Calculated properties

[revPBE+D3(BJ)] SiO2 (space group C2/c), +1.5% uniaxial strain along [001]: theoretical electronic band gap = 6.05 eV [measured: unstrained SiO2 (phase not stated): band gap 8.95 eV]
[DFT-PBE] Al4Sb2AsP (space group P-42m): polycrystalline shear wave velocity = 3.085 km/s, θD^el = 344.6 K